Simulation summary

ordered NbAs0.375P0.625 (Cm), neutral native As interstitial (As(i)), pure-element reservoirs, 32-atom supercell by r²SCAN => formation energy 4.4 eV
ordered Cd0.5Zn0.5S (P3m1), neutral missing Cd atom (v(Cd)) (site 3 of 4), pure-element reservoirs, 48-atom supercell by LDA (remark: doubtful: it includes the strain energy of another functional's geometry) => formation energy 4.2 eV
Pb3HgSeTe3 (Amm2), neutral missing Te atom (v(Te)) (next to 2 Hg and 4 Pb), pure-element reservoirs, 32-atom supercell by PBE (remark: doubtful: it includes the strain energy of another functional's geometry) => formation energy 1.9 eV
MgTiO3 (C2/m), neutral O vacancy (5-fold site), 30-atom cell, from the pure elements by PBEsol => formation energy 6.0 eV
ordered SnS1.5Se0.5 (P3m1), neutral missing S atom (v(S)) (site 2 of 6), pure-element reservoirs, 36-atom supercell by PBE+D3(BJ) => formation energy 1.5 eV
In5AlN6 (indium aluminum nitride) (P3m1), neutral missing N atom (v(N)) (site 1 of 6), pure-element reservoirs, 36-atom supercell by LDA (remark: doubtful: it includes the strain energy of another functional's geometry) => formation energy 2.3 eV
NbWMo2S8 (Pmm2), neutral H interstitial, 24-atom cell, from the pure elements by MACE-MPA-0 (machine-learned potential) (remark: doubtful: it includes the strain energy of another functional's geometry) => formation energy 0.2 eV
scheelite HfGeO4, neutral missing Hf atom (v(Hf)), pure-element reservoirs, 24-atom supercell by MACE-MPA-0 (machine-learned potential) => formation energy 16.0 eV
ordered Ga0.5Al1.5O3 (R3), neutral missing Al atom (v(Al)) (site 2 of 3), pure-element reservoirs, 40-atom supercell by WC (remark: doubtful: it includes the strain energy of another functional's geometry) => formation energy 12.2 eV
La4Ti5Te3O24 (P1), neutral missing Ti atom (v(Ti)) (site 1 of 5), pure-element reservoirs, 36-atom supercell by r²SCAN (remark: doubtful: it includes the strain energy of another functional's geometry) => formation energy 11.7 eV
ZrO2 (zirconium oxide) (P42/nmc), neutral native Zr interstitial (Zr(i)), Zr-rich environment, 24 atoms per supercell by BLYP (remark: doubtful: it includes the strain energy of another functional's geometry) => formation energy 4.8 eV
IrRhPt6 (P-6m2), neutral O interstitial, 24-atom cell, from the pure elements by PBEsol => formation energy 1.9 eV
Ga5AlN6 (gallium aluminum nitride) (Cm), neutral missing Ga atom (v(Ga)) (site 2 of 5), pure-element reservoirs, 36-atom supercell by MACE-MPA-0 (machine-learned potential) => formation energy 6.1 eV
AuCu3-type ScIn3, neutral missing Sc atom (v(Sc)), In-rich environment, 32 atoms per supercell by r²SCAN (remark: doubtful: it includes the strain energy of another functional's geometry) => formation energy 0.0 eV
WGeSi (Pm), neutral W vacancy (site 4 of 4), 24-atom cell, from the pure elements by PBE => formation energy 1.8 eV
Ga2AlInO6 (gallium aluminum indium oxide) (R3), neutral interstitial H (H(i)), pure-element reservoirs, 40-atom supercell by PBEsol => formation energy 1.9 eV
Sn3SiO8 (C2/m), neutral Sn vacancy (site 1 of 2), 36-atom cell, from the pure elements by MACE-MPA-0 (machine-learned potential) => formation energy 10.0 eV
Si2CGe (P-4m2), neutral antisite Si on the C sublattice (Si(C)), pure-element reservoirs, 32-atom supercell by r2SCAN+D3(BJ)-ATM+SOC (remark: doubtful: it includes the strain energy of another functional's geometry) => formation energy -0.5 eV
willemite-II Si3N4, neutral missing N atom (v(N)), Si-rich environment, 28 atoms per supercell by PBE => formation energy 3.4 eV
AlSb (F-43m), neutral Li interstitial, 32-atom cell, Sb-rich by PET-OMat-S (machine-learned potential) => formation energy -0.3 eV
ordered Ga0.75Al0.25Sb (Pmm2), neutral missing Ga atom (v(Ga)) (site 2 of 2), pure-element reservoirs, 32-atom supercell by LDA (remark: doubtful) => formation energy 2.2 eV
intermetallic RuNiAl2 (Fm-3m), neutral antisite Ru on the Ni sublattice (Ru(Ni)), pure-element reservoirs, 32-atom supercell by SevenNet-l3i5 (machine-learned potential) => formation energy -0.1 eV
HfZrTi2N4 (hafnium zirconium titanium nitride) (I-4m2), neutral native N interstitial (N(i)), pure-element reservoirs, 32-atom supercell by PBE (remark: doubtful: it includes the strain energy of another functional's geometry) => formation energy 3.1 eV
ordered Si0.5Ge0.5 (P63mc), neutral interstitial Li (Li(i)), Si-rich environment, 32 atoms per supercell by r²SCAN => formation energy 0.3 eV